{"compound": "ZrMoTi2O8", "space_group": "C222", "method": "PBE", "DOS within ~0.4 eV of E_F [states/eV per atom]": 0.366, "spin polarization near the Fermi level [%]": 73.67, "maximum atom-resolved spin moment [Bohr magnetons]": 1.309}